Computed values

* amorphous Al₂O₃ with 7.2 OH/nm², reaction O-H* + Si2H6 → O-SiH2(SiH3)* + H2, in-plane cell area 1.11 nm²: optB88-vdW//r2SCAN+rVV10 (remark: r2SCAN+rVV10 missed its lab check on barriers; one patch of a glass that a learned potential made; the slab has a lower form) TS energy relative to separated reactants 0.33 eV
* amorphous Si₃N₄ with 4.3 NH₂ and 4.3 NH per 100 Å² of surface, reaction [C6H4N3]* + Ru(EtCp)2 → EtCp* + [C6H4N3]Ru(EtCp) (Ru(EtCp)2 = bis(ethylcyclopentadienyl)ruthenium) at a full inhibitor layer of benzotriazole (bound by benzotriazole + NH2* → C6H4N3* + NH3; 3.4 per nm²), in-plane cell area 1.16 nm²: r2SCAN+rVV10 (remark: not checked against measurements; from a constrained structure, not a true saddle; its edge-sharing tetrahedra may be unusually reactive; one patch of a glass that a learned potential made; the slab has a lower form) TS energy relative to separated reactants 7.97 eV, E_TS − E_IS, with the adsorbed state as initial state (IS) 8.67 eV
* clean Ru(0001), reaction Ru(dmpd)2 → C14H21Ru* + H* (by C-H scission; Ru(dmpd)2 = bis(2,4-dimethylpentadienyl)ruthenium) at a full inhibitor layer of acetylacetone (enol) (bound by Hacac → C5H7O2* + ½ H2; 2.5 per nm²), less one molecule per cell,, in-plane cell area 1.57 nm²: r2SCAN+rVV10 (remark: not checked against measurements) TS energy relative to separated reactants -0.26 eV, E_TS − E_IS, with the adsorbed state as initial state (IS) 0.83 eV, shift of the transition-state energy by the inhibitor, inhibited less uninhibited surface, each at its best site 3.39 eV, ΔE_r for forming the adsorbed products from the non-interacting reactants -0.91 eV
* amorphous SiO₂ with 4.1 OH/nm², reaction O-H* + Hf(NMe2)4 → O-Hf(NMe2)3* + HNMe2 (Hf(NMe2)4 = tetrakis(dimethylamido)hafnium) at a full inhibitor layer of dichlorodimethylsilane (bound by SiMe2Cl2 + H* → SiC2H6Cl* + HCl; 2.8 per nm²), less one molecule per cell,, in-plane cell area 1.45 nm²: optB88-vdW//r2SCAN+rVV10 (remark: not checked against measurements; from a constrained structure, not a true saddle; one patch of a glass that a learned potential made; the slab has a lower form) TS energy relative to separated reactants -0.99 eV, E_TS − E_IS, with the adsorbed state as initial state (IS) 0.11 eV
* 7 at.% F-doped silica glass (SiOF) modeled as Si₃₆F₈O₆₈, reaction Si-O + HF → Si-F + H-O of one molecule with one Si-O bond, mean value for 3 representative bonds: PBE0-D3(BJ) on r2SCAN+rVV10 geometries (remark: barely checked against measurements; the glass is a bond-switching model; probably about 0.2 eV too low, to judge by coupled cluster on molecules) transition-state energy relative to the gas-phase molecule and pristine glass 1.13 eV, E_act with respect to the molecule's most favorable state next to the bond 1.28 eV
* clean W(110), reaction MoCl5 → MoCl4* + Cl* at a full inhibitor layer of benzotriazole (bound by benzotriazole → C6H5N3*; 2.0 per nm²), in-plane cell area 1.48 nm²: r2SCAN+rVV10 (remark: not checked against measurements; an unconfirmed saddle; the inhibitors move aside, over an unknown barrier) TS energy relative to separated reactants -4.62 eV, shift of the transition-state energy by the inhibitor, inhibited less uninhibited surface, each at its best site 2.14 eV
* clean Mo(110), reaction MoO2Cl2 → MoO2Cl* + Cl* at a full inhibitor layer of methanethiol (bound by MeSH → CH3S* + ½ H2; 7.8 per nm²), in-plane cell area 1.54 nm²: optB88-vdW//r2SCAN+rVV10 (remark: not checked against measurements; an inhibitor lifts off the surface, over an unknown barrier; an unconfirmed saddle; includes a rearrangement of the surface; the inhibitors move aside, over an unknown barrier) TS energy relative to separated reactants -0.35 eV
* bare TiN(100), reaction [C6H5N]H* + WF6 → [C6H5N]WF5* + HF at a full inhibitor layer of aniline (bound by aniline → C6H6N* + ½ H2; 4.5 per nm²), less one molecule per cell,, 1.78 nm² cell: optB88-vdW//r2SCAN+rVV10 (remark: not checked against measurements; the top may be a constrained point on the way into the layer) TS energy relative to separated reactants -0.41 eV
* bare Cu(111), reaction Hf(OtBu)4 → C16H35HfO4* + H* (by C-H scission; Hf(OtBu)4 = tetrakis(tert-butoxo)hafnium) at a full inhibitor layer of pyridine (bound by pyridine → C5H4N* + ½ H2; 4.7 per nm²), less one molecule per cell,, 1.48 nm² cell: optB88-vdW//r2SCAN+rVV10 (remark: not checked against measurements) TS energy relative to separated reactants 0.71 eV, E_TS − E_IS, with the adsorbed state as initial state (IS) 1.97 eV, shift of the transition-state energy by the inhibitor, inhibited less uninhibited surface, each at its best site 0.56 eV, ΔE_r for forming the adsorbed products from the non-interacting reactants 0.32 eV
* Cu₂O(100) with 5.6 bridging OH per 100 Å² (model for the native oxide on copper), reaction O-H* + WCl5 → O-WCl4* + HCl, in-plane cell area 1.43 nm²: optB88-vdW//r2SCAN+rVV10 (remark: r2SCAN+rVV10 missed its lab check on barriers) TS energy relative to separated reactants -1.37 eV
* organosilicate glass (SiCOH) with one methyl group to each Si (modelled as Si22C22O33H66), reaction Si-CH3 + H2O → Si-OH + CH4 of one molecule with one Si-CH3 bond, at one 1.84 Å bond picked as typical, with the attacked Si bonded to 3 O and 1 C, and the leaving C to 3 H and 1 Si at angles of 109°, 111° and 113° to the bond: r2SCAN on r2SCAN+rVV10 geometries (remark: barely checked against measurements; the glass is a bond-switching model; probably about 0.2 eV too low, to judge by coupled cluster on molecules) transition-state energy relative to the gas-phase molecule and pristine glass 2.01 eV, E_act with respect to the molecule's most favorable state next to the bond 1.96 eV
* hydrogenated amorphous silicon carbon nitride (SiCN:H) with 39 at.% H (model composition Si₃₆N₂₂C₂₈H₅₄), reaction Si-H + HF → Si-F + H2 of one molecule with one Si-H bond, one representative 1.47 Å bond, attacked Si coordinated by 1 H and 3 N, leaving H by 1 Si: PBE0-D3(BJ) on r2SCAN+rVV10 geometries (remark: barely checked against measurements; the glass is a bond-switching model; probably about 0.2 eV too low, to judge by coupled cluster on molecules) transition-state energy relative to the gas-phase molecule and pristine glass 1.31 eV, E_act with respect to the molecule's most favorable state next to the bond 1.69 eV
* wurtzite CoO(0001) with 5.7 bridging OH per nm² (a model of cobalt's native oxide), reaction Ru(tmm)(CO)3 → C7H5O3Ru* + H* (by C-H scission, and then H2O leaves to the gas; Ru(tmm)(CO)3 = tricarbonyl(trimethylenemethane)ruthenium) at a full inhibitor layer of acetic acid (bound by AcOH + OH* → C2H3O2* + H2O; 5.7 per nm²), less one molecule per cell,, 1.40 nm² cell: r2SCAN+rVV10 (remark: not checked against measurements; from a constrained structure, not a true saddle; the highest top is that of the by-product's leaving; the true top may be higher) TS energy relative to separated reactants 1.30 eV, E_TS − E_IS, with the adsorbed state as initial state (IS) 2.02 eV, energy of an earlier top, at which the bonds change (relative to the separated reactants) 0.40 eV
* amorphous TiO₂ with 4.1 OH/nm², reaction O-H* + Hf(NMe2)4 → O-Hf(NMe2)3* + HNMe2 (Hf(NMe2)4 = tetrakis(dimethylamido)hafnium) at a full inhibitor layer of 3-hexyne (bound by hexyne + H* → C6H11*; 2.7 per nm²), in-plane cell area 1.46 nm²: optB88-vdW//r2SCAN+rVV10 (remark: not checked against measurements; an unconfirmed saddle; one patch of a glass that a learned potential made) TS energy relative to separated reactants 0.04 eV, E_TS − E_IS, with the adsorbed state as initial state (IS) 0.98 eV, shift of the transition-state energy by the inhibitor, inhibited less uninhibited surface, each at its best site 2.21 eV
* amorphous HfO₂ with 6.7 OH/nm², reaction O-H* + HfCl4 → O-HfCl3* + HCl at a full inhibitor layer of butanethiol (bound by BuSH + OH* → C4H9S* + H2O; 3.3 per nm²), in-plane cell area 1.19 nm²: ωB97M-V//r2SCAN+rVV10 (remark: not checked against measurements; from a constrained structure, not a true saddle; one patch of a glass that a learned potential made) TS energy relative to separated reactants -0.87 eV, E_TS − E_IS, with the adsorbed state as initial state (IS) 0.83 eV, shift of the transition-state energy by the inhibitor, inhibited less uninhibited surface, each at its best site 0.73 eV
* amorphous MoO₃ with 4.1 × 10¹⁴ OH/cm² (model of Mo native oxide), reaction [C2H5O]* + Hf(NMe2)4 → NMe2* + [C2H5O]Hf(NMe2)3 (Hf(NMe2)4 = tetrakis(dimethylamido)hafnium) at a full inhibitor layer of ethanol (bound by EtOH + OH* → C2H5O* + H2O; 3.4 per nm²), in-plane cell area 1.46 nm²: HSE06-D3(BJ)//r2SCAN+rVV10 (remark: not checked against measurements; from a constrained structure, not a true saddle; one patch of a glass that a learned potential made) TS energy relative to separated reactants -1.35 eV, E_TS − E_IS, with the adsorbed state as initial state (IS) 0.36 eV